Task: estimate the PBEsol result for Pca2₁ HfO2 with Mg on 6.25% and Nb on 12.5% of the cation sites (stress-free, one Hf26Nb4Mg2O64 SQS, most favourable unconstrained ferroelectric reversal path identified in a cell of 32 f.u.) (remark: not checked against measurements).
Answer: ΔEsw (switching barrier) 53.3 meV per formula unit

Q: What does r²SCAN on HSE06 geometries give for Mg on C's site next to a vacancy of C in C (space group Fd-3m) (charge -2, spin 1, about D3d symmetry, nucleus: Mg with 6 C at 2.06 to 2.07 Å, part of the defect, 2.06 Å from the atom with the most spin)?
A: The ²⁵Mg quadrupolar coupling constant CQ is -10.2 MHz and the Voronoi spin population of the atom is 0.054 electrons.

Task: estimate the r2SCAN result for Fe migration by the vacancy mechanism in Pd2Si (space group P-62m) (on Pd's site, paired with a vacancy of Pd).
Answer: Bader charge on Fe in the most stable configuration 0.64 e, magnetic moment of Fe in the lowest-energy state 2.97 Bohr magnetons, ΔV_rel (ground state) -7.0 Å³, d_min(Fe-Si) in the lowest-energy configuration 2.66 angstrom and d_min(Fe-Pd) in the lowest-energy configuration 2.73 angstrom

Q: What does PBEsol give for V on Ta's site at the 1/2⟨111⟩ screw dislocation in Ta (space group Im-3m) (slip vector 1/2⟨111⟩, line sense along ⟨111⟩, one defect per 8.5 Å of dislocation length)?
A: The shortest interatomic distance to V in the bulk crystal is 2.79 angstrom and the Lowdin charge of V, bulk is 0.37 e.

Task: estimate the r²SCAN+rVV10 result for Pt(MeCp)Me3 adsorbed on Si(111), with one CH3 on each top Si atom (associative (non-dissociative) adsorption at 0.87 nm⁻²).
Answer: deformation energy of the surface 0.01 eV, distortion energy of the adsorbate, E_dist,ads 0.02 eV, interaction energy of the deformed adsorbate and surface -0.48 eV and nonlocal dispersion contribution to the adsorption energy -0.37 eV

Q: What does PBEsol ΔSCF on r²SCAN+rVV10 geometries give for a Cl atom (in Cl3Ti; bonded to Ti, and to 2 Zn of the surface) of reacted TiCl4 (split into Cl3Ti (on F, O and Zn) and Cl (on Zn)) on fluorinated wurtzite ZnO(10-10) (F coverage 11.9 nm⁻²) (θ = 0.75 nm⁻²) (remark: not checked against measurements; the surface is metastable, as it has a lower form; other products may be lower)?
A: The Cl 2p3/2 XPS chemical shift referenced to the Cl atom bonded to Ti in the free TiCl4 molecule is -0.15 eV.

Task: estimate the DD-r²SCAN result for a tungsten substitutional on hafnium in o-HfO2 (space group Pca21) (total magnetization (μB): 1 for q = -5, 0 for q = -6) (remark: one charge is never the lowest (negative U); the same atoms are lower as another defect; an unsure charge correction; such values missed their lab check).
Answer: ΔE_rel at q = -5, initial geometry q = -6 1.18 eV, Huang-Rhys parameter for charge state -5, from the relaxed geometry of charge state -6 58, energy of the effective phonon mode at charge -5, 1D configuration coordinate for the -5/-6 transition 16 meV, ΔE_rel at q = -6, initial geometry q = -5 1.18 eV, Huang-Rhys parameter for charge state -6, from the relaxed geometry of charge state -5 42 and energy of the effective phonon mode at charge -6, 1D configuration coordinate for the -5/-6 transition 23 meV

Q: What does r2SCAN give for Fe on Hf's site in HfSiO4 (space group I41/amd) (net spin 6 μB at charge 0 and 5 μB at charge -1) (remark: the spin is unsure; from an extrapolated curve; such barriers missed their lab check, and real ones can be far lower)?
A: The classical hole trapping barrier from configuration-coordinate potential energy curves, defect charge -1 before capture is 0.04 eV and the Marcus activation energy for hole capture by the defect in charge state -1 is 0.04 eV.

Task: estimate the r²SCAN+rVV10 result for antipolar HfO2 (orthorhombic, Pbca, No. 61) with site occupancies of 6.25% Y (cation) and 3.12% H (anion) (stress-free, Hf30Y2O62H2 SQS supercell, one configuration) (remark: not checked against measurements).
Answer: smallest pseudocubic lattice constant 5.005 angstrom, intermediate pseudocubic lattice parameter 5.068 angstrom and longest pseudocubic lattice parameter 5.229 angstrom

Task: estimate the r2SCAN result for a nitrogen substitutional on sulfur in tungstenite (S2W) (space group P63/mmc) (2H structure, cell fixed at measured values, net charge -1, local symmetry C_3v).
Answer: average distance between the defect N atom and 3 neighboring W atoms 2.023 angstrom and total spin moment m_spin 0 Bohr magnetons

Task: estimate the LAK on r²SCAN geometries result for an O atom (bonded to 3 In; 2.71 Å from the defect) at an O vacancy holding one H (charge -1; as H on metal; the missing O was bonded to 4 In; nearest metals In at 1.9 Å, In at 2.2 Å, In at 2.4 Å, In at 2.4 Å and In at 3.4 Å) in amorphous-phase In2O3 (remark: such values missed their lab check; a learned potential made the glass; it may ionize in a larger cell; metals trap two of the electrons, and in HSE06 such forms are almost never as stable as charge +1; includes a lasting rearrangement of the glass).
Answer: electric quadrupole coupling constant C_Q of the O-17 nucleus 4.41 MHz

Q: What does RPBE//rev-vdW-DF2 give for SiH2I2(ad) → SiHI2(ad) + H(ad) on Co/Si-terminated CoSi(100) precovered with 8.5 × 10¹⁴ Cl atoms/cm² (A = 1.17 nm²) (remark: the surface itself rearranges; the layer rearranges into a higher form than its reference, and a lower one may exist)?
A: The reverse barrier referenced to the products adsorbed separately is 0.67 eV.

Task: estimate the transition-state theory on r²SCAN+rVV10 result for the reaction Si-O + CH3OH → Si-OCH3 + H-O of one molecule with one Si-O bond in phosphosilicate glass (PSG) with P:Si = 1:8 (Si32P4O74 model) (r(Si–O) = 1.63 Å, θ(Si–O–P) = 155°, one bond selected for low ETS, attacked Si CN = 4 (O), leaving O CN = 1 (P) + 1 (Si)) (remark: not checked against measurements; the glass is a bond-switching model; rough, as the saddle's unstable mode wasn't resolved; no tunnelling or back reaction).
Answer: lg A at 900 °C (prefactor A in s⁻¹, incl. ZPVE contribution) 13.1

Q: What does G0W0@ωB97X-D3(BJ)//ωB97X-D3(BJ) give for gaseous SeH(OMe) (name: hydrido(methoxo)selenium) (remark: not checked against measurements)?
A: The BE of occupied level 8 (levels counted from the highest, degeneracies grouped) is 21.5 eV, the BE of occupied level 9 (levels counted from the highest, degeneracies grouped) is 23.4 eV and the BE of occupied level 10 (levels counted from the highest, degeneracies grouped) is 31.5 eV.

Q: What does r2SCAN give for In vacancy with 2 added H atoms near the amorphous HfO2/amorphous In2O3 interface (0.8 angstroms inside the In2O3 (amorphous) from interface 1) (remark: one site in one model; the glass itself may hold the carrier; includes a wider rearrangement of the stack; involves a charge at which the stack's own anions bond to each other; the same calculation in HSE06 missed its lab check)?
A: The +4/+3 CTL referenced to the VBM of amorphous In2O3 is 0.16 eV and the +3/0 CTL referenced to the VBM of amorphous In2O3 is 0.25 eV.

Q: What does PBEsol on r²SCAN geometries give for Zn on B's site in TiB2 (space group P6/mmm) (remark: not checked against measurements; may not be converged with the cell's size)?
A: The Zn impurity formation energy, referenced to bulk Zn and bulk B is 4.11 eV.

Task: estimate the HSE06 at r²SCAN's lattice result for a pair made of an arsenic substitutional on germanium and a hydrogen interstitial in rutile GeO2 (q = 0, point group C1).
Answer: H–O bond length at the defect 0.976 angstrom and d(H···O) from the defect H to the closest acceptor it faces 1.921 angstrom

Q: What does HSE06-D3(BJ) give for the band of the O-H stretch of hydrogen-bonded OH bonded to Hf and Si (one mode per cell) at the reacting site before the step O-HfCl3* + H2Se → O-HfCl2(SeH)* + HCl (earlier: HfCl4 binds at O-H and loses Cl as HCl) on (101)-oriented alpha-cristobalite SiO2 with 4.9 Q3 Si-OH surface sites per nm² (simulation cell of 1.6 nm²)?
A: The average length of the bonds undergoing the stretching vibration is 0.971 angstrom.

Task: estimate the transition-state theory on r²SCAN+rVV10 result for the etch step (*Ge)(*GeH)2Ge(OH) + H2O(g) → (*Ge)(*GeH)Ge(OH)2 + *GeH2 (H2O breaking the Ge-Ge chain bond) on Ge(110) with a single hydrogen atom chemisorbed on each first-layer germanium atom (in-plane cell area of 1.36 nm²) (remark: this method missed its lab check on barriers).
Answer: common logarithm of the rate in s⁻¹ per empty site for crossing the barrier from the gas at 1 Torr and 25 °C -25.6, common logarithm of the rate in s⁻¹ per empty site for crossing the barrier from the gas at 1 Torr and 250 °C -13.9, common logarithm of the rate in s⁻¹ per empty site for crossing the barrier from the gas at 1 Torr and 600 °C -7.5, log₁₀[k(25 °C)/s⁻¹] for reaction from the adsorbed complex -21.8, log₁₀[k(250 °C)/s⁻¹] for reaction from the adsorbed complex -7.9 and log₁₀[k(600 °C)/s⁻¹] for reaction from the adsorbed complex -0.6

Task: estimate the r2SCAN result for N on C's site next to P on C's site in 4H-SiC (space group P63mc) (in its lowest form at each charge) (remark: its two charges lie on unlike sites or axes; not checked against measurements).
Answer: ε(+1/0) − Ev 2.24 eV, pressure coefficient of the (+1/0) transition level relative to the valence band maximum 6 meV/GPa and pressure coefficient of EC − ε(+1/0) -3 meV/GPa

Task: estimate the r2SCAN result for ZrO2, orthorhombic Pbca, antipolar, V_O site fraction 1.56%, uncompensated (coherent with the polar phase's (001) plane at 0% biaxial strain, in its own energetically preferred orientation, Zr32O63 simulation cell) (remark: not checked against measurements).
Answer: total energy relative to the ferroelectric orthorhombic (Pca2_1) film -10.8 meV per formula unit

Q: What does r2SCAN give for a (111)-oriented GaNi surface (space group Pm-3m) (slab thickness 16.6 Å, surface cell 1×1, ions relaxed, plane spacing d = 0.83 Å at the cut, as-cut terminations Ga and Ni)?
A: The workfunction (on the side cut with Ga outermost) is 4.73 eV and the workfunction (on the side cut with Ni outermost) is 4.56 eV.

Q: What does rev-vdW-DF2 give for substitutional Rh on one Al site 4.0 Å below the Al-terminated Al3Ti(110) surface (Rh moves off-site on relaxation) (remark: this method missed its lab check on pure metals)?
A: The substitution energy E_sub (Rh on the Al site, elemental solid reference states) is 0.43 eV.

Q: What does r2SCAN give for a free-standing 1.7 nm thick (100) film of Al2Au (space group Fm-3m) (11-atomic-layer slab with two Al-terminated surfaces) (remark: not checked against measurements)?
A: The energy ΔE above the bulk crystal at T = 0 K with Al metal as the reservoir for atoms in excess of stoichiometry is 0.220 eV/atom and the surface energy per nominal area at 0 K (excess atoms referenced to Al metal) is 1.66 J m⁻².

Q: What does r²SCAN+rVV10 give for the reaction W-O + H2O → W-OH + H-O of one molecule with one W-O bond in vitreous WO3 (one typical bond, r = 1.83 Å, θ(W–O–W) = 112°, nearest neighbors of attacked W: 6 O, of leaving O: 2 W) (remark: barely checked against measurements; a learned potential made the glass; other bonds change too; its cells are open ones, with large voids; probably about 0.2 eV too low, to judge by coupled cluster on molecules; the search is unsure in glasses with a metal; includes the molecule's move from another atom, where it may react more easily; the attacked bond doesn't fully break)?
A: The activation energy relative to the molecule's lowest-energy state next to the bond is 1.68 eV.

Q: What does r2SCAN give for cleavage on the (101) plane of SnO2 (space group P42/mnm) (rutile-type structure, cut between atomic planes 1.03 Å apart, with O outermost on both sides)?
A: The normal traction Tn at rigid opening δ = 1.4 Å is 12.0 GPa, the normal traction Tn at rigid opening δ = 1.9 Å is 5.59 GPa, the normal traction Tn at rigid opening δ = 2.6 Å is 1.83 GPa and the normal traction Tn at rigid opening δ = 3.6 Å is 0.39 GPa.

Task: estimate the r²SCAN+rVV10 result for the reaction N-H* + SiHMe3 → N-SiMe3* + H2 (first ligand exchange) on β-Si3N4(0001) with 6.0 NH2 and 6.0 NH per nm² (1.50 nm² cell) (remark: charges from the smooth valence density).
Answer: Bader atomic charge on the reacting N centre at the saddle point -1.89 e and Bader atomic charge on the reacting Si centre at the saddle point 2.81 e

Task: estimate the r2SCAN result for an O atom (bonded to 2 In, 1 Ga and 1 Zn at 1.84 to 2.48 Å) in amorphous In-Ga-Zn oxide (In:Ga:Zn = 2:3:1) (defect-free, quenched sample 7) (remark: such values missed their lab check; a learned potential made the glass).
Answer: electric quadrupole coupling constant C_Q of the O-17 nucleus -1.99 MHz and asymmetry parameter η of the electric field gradient tensor 0.73

Q: What does r²SCAN + T-matrix and Boltzmann transport give for a tungsten substitutional on gallium in beta-Ga2O3 (space group C2/m) (octahedral Ga site, charge state +2, 1 unpaired electron, no phonon–free-carrier scattering, 1×10²⁰ cm⁻³, direction-averaged) (remark: this method missed its lab check on dopants that give free carriers; the defect's scattering is probably a little low; leaves out scattering by the defect's spin or reorientation)?
A: The lattice thermal conductivity (T = 300 K, boundary mean free path Λb = 20 nm) is 5.19 W/(m·K), the lattice thermal conductivity (T = 300 K, boundary mean free path Λb = 100 nm) is 7.87 W/(m·K) and the lattice thermal conductivity (T = 300 K, boundary mean free path Λb = 1000 nm) is 11.6 W/(m·K).

Q: What does HSE06 give for a pair made of a nitrogen substitutional on oxygen and a nitrogen substitutional on oxygen in GaInO4Zn (space group P2/m) (Ga and Zn ordered in rows, charge +2, spin 1, on the O site with 2 Ga and 2 Zn at a mean 1.99 Å and the O site with 3 In and 1 Zn at a mean 2.12 Å, about C1 symmetry, nucleus: O with 2 Ga at 1.85 to 2.13 Å and 2 Zn at 2.03 to 2.04 Å, 4.04 Å from the atom with the most spin) (remark: the ground state is unsure)?
A: The principal component of A(¹⁷O) with the smallest absolute value is -2.34 MHz, the ¹⁷O A-tensor eigenvalue of intermediate magnitude is -2.90 MHz, the largest-magnitude principal value of the ¹⁷O hyperfine tensor is -5.33 MHz and the core spin-polarisation contribution to A_iso(¹⁷O) is 0.75 MHz.

Task: estimate the RPBE ΔSCF on r²SCAN+rVV10 geometries result for a C atom (in C2H6In; bonded to 3 H and In; one of 2 alike) of the adsorbed product of the step InMe3 → InMe2* + Me* on adsorbate-free Cu(111) (θ = 1.14 nm⁻²) (remark: not checked against measurements; the product may have lower forms).
Answer: work-function-corrected C 1s BE shift (adsorbate-free surface Φ added) relative to C coordinated to 3 H and one In in trimethylindium (TMI) vapor -1.57 eV

Task: estimate the HSE06 result for a Ge dangling bond (backed by three O) with added NH2 near the interface of GeO2 on Ge(001) (3.6 Å into the amorphous GeO2 from interface 2) (remark: one site in one model; a nearby site is lower; a lower state of another sort isn't counted; the site was built around H, so may be tight; a lower structure may be missing; not checked against measurements).
Answer: passivation energy relative to molecular N2 and H2, EF at Ge mid-gap, negative when exothermic -2.08 eV and NH3 passivation energy E_pass with 1/2 H2 evolved (EF = Ev + Eg/2 of Ge, exothermic if negative) -0.97 eV